Ag3ReBr6Cl2 (C2/m, #12) by HSE06 => calculated band gap 0.00 eV
K3PmSm2Se6 (C2/m) by r²SCAN+rVV10 (remark: 4f levels left out) => calculated band gap 2.17 eV
Mn4FeCo10Si5 (R-3m) by r²SCAN => calculated band gap 0.00 eV
FrICl6 (R-3m) by HSE06 => calculated band gap 2.85 eV